DFT results

Formula & Space group & Case & Theory & Remark & Result \\
\hline
orthorhombic antiperovskite Ba$_{3}$SiO & - & (001) slab, thickness t = 11.1 Å & HISS & - & conduction band minimum below the vacuum level 1.41 eV \\
Nb$_{4}$CrN$_{5}$ & I4/m, #87 & (100) slab, thickness t = 13.7 Å & GGA-PBEsol & - & average nearest-neighbor distance 2.059 Å; film thickness measured between the outermost atomic centers 13.03 Å; shortest nearest-neighbor distance 1.930 Å \\
V$_{15}$Rh & Pm$\bar{3}$m, #221 & point defect Rh$_\text{V}^{×}$ (site 2 of 4), 32-atom supercell & PBEsol+DMFT & - & maximum long-time d-shell magnetic moment in the paramagnetic phase 0.387 μB; maximum instantaneous local moment of a d shell 1.919 μB \\
Sc$_{2}$Pt$_{4}$ZnSi$_{3}$ & P$\bar{4}$m2, #115 & point defect Pt$_\text{i}^{×}$, supercell size: 30 atoms, reference: pure elements & r²SCAN & - & ΔE$_{f}$ 0.34 eV \\
SnSiGe$_{2}$ & C222, #21 & point defect v$_\text{Sn}^{×}$ (site 2 of 2), supercell size: 24 atoms, reference: pure elements & SCAN+rVV10 & doubtful: it includes the strain energy of another functional's geometry & ΔE$_{f}$ 2.88 eV \\
Pd$_{5}$Zn$_{2}$Al & I4/mmm, #139 & (100) slab, thickness t = 4.0 Å & HSE & - & average DOS within approximately ±0.2 eV of the Fermi level 0.320 states/eV per atom \\
SrPd5Bi2 & - & (001) film, about 12 Å thick (on the ordered crystal's own axes), with Sb for the outermost Bi & r²SCAN & - & electron work function 4.74 eV \\
Nb$_{4}$Fe$_{2}$NiPtSn$_{4}$ & I$\bar{4}$, #82 & - & MACE-MPA-0 (machine-learned potential) & - & B$_{0}$ 176 GPa \\
L12 Mn3Sb & Pm-3m & (111) surface, 6.5 Å film & r²SCAN & - & magnetic moment per atom 2.77 μ_B/atom \\
IrGe4 & P3121 & Mg substituting for Ir, 1 in 6 & HSE & doubtful: it includes the strain energy of another functional's geometry & substitutional energy 3.43 eV \\
Hf$_{4}$ZrRh & P4/mmm, #123 & (110) slab, thickness t = 6.8 Å & GGA-PBEsol & - & electron work function 3.99 eV \\
Sr$_{3}$Mg$_{2}$Cd$_{2}$La & I4mm, #107 & - & PET-MAD-S 1.6 (machine-learned potential) & - & ΔE$_{f}$ -0.20 eV per atom \\
LaAg$_{4}$Al$_{2}$ & I4/mmm, #139 & (100) slab, thickness t = 7.0 Å & r2SCAN+SOC & doubtful: it includes the strain energy of another functional's geometry & γ$_{surf}$ 1.10 J m⁻² \\
TaPd9Ga2 & P4/mmm & neutral Pd vacancy (site 4 of 4), 48-atom cell & r²SCAN & doubtful: the cells may differ in a second way, such as a distortion that only some of them made, so their differences needn't come from the stated change & average DOS within approximately ±0.4 eV of the Fermi level 0.358 states/eV per atom \\
HfFe$_{4}$Ge$_{2}$ & P4$_{2}$/mnm, #136 & (100) slab, thickness t = 3.5 Å & r²SCAN & - & average DOS within approximately ±0.2 eV of the Fermi level 0.776 states/eV per atom; spin polarization near the Fermi level -12.29 %; maximum local spin moment 2.992 μB \\
Fe$_{2}$Ni$_{7}$ & P$\bar{3}$1m, #162 & - & BEEF-vdW & - & magnetic moment per atom 1.08 μ_B/atom \\
Na$_{2}$ZnSiSe$_{4}$ & I$\bar{4}$, #82 & (100) slab, thickness t = 16.6 Å & GGA-PBEsol & - & γ$_{surf}$ 0.28 J m⁻² \\
Ru$_{2}$PtAl$_{3}$ & Cmmm, #65 & (100) slab, thickness t = 8.4 Å & HSE & - & electron work function 4.78 eV \\
Ba$_{2}$Ag$_{2}$Se$_{3}$ & P$\bar{1}$, #2 & point defect Pb$_\text{Ag}$ (site 2 of 2), site fraction 1/8 & MACE-MPA-0 (machine-learned potential) & - & substitutional energy 0.55 eV \\
K$_{5}$AuO$_{2}$Te & P4/mmm, #123 & point defect v$_\text{K}^{×}$ (10-fold site), supercell size: 36 atoms, reference: pure elements & GGA-PBEsol & - & ΔE$_{f}$ 2.16 eV \\
Y$_{3}$Pt$_{2}$Ni & P4/mmm, #123 & (101) slab, thickness t = 13.0 Å & r²SCAN & - & average DOS within approximately ±0.2 eV of the Fermi level 0.662 states/eV per atom \\
Cd4Se3Te & P-4m2 & Bi substituting for Se (site 2 of 2), 1 in 12 & r2SCAN+D4 & doubtful & net spin magnetisation per cell 0.333 μB; maximum local spin moment 0.114 μB \\
V$_{10}$Mo & C2/m, #12 & (001) slab, thickness t = 11.2 Å & r²SCAN & - & average nearest-neighbor distance 2.453 Å; film thickness measured between the outermost atomic centers 10.08 Å; shortest nearest-neighbor distance 2.317 Å \\
Na2MgCl2Br2 & Cmmm & - & HSE & - & calculated band gap E$_{g}$ 5.81 eV \\